{"compound": "RbKMoCl4Br2", "space_group": "C2", "method": "HSE06", "mean separation ⟨d⟩ between potassium and its 12 closest neighbors [Å]": 3.675, "mean separation ⟨d⟩ between rubidium and its 12 closest neighbors [Å]": 3.675}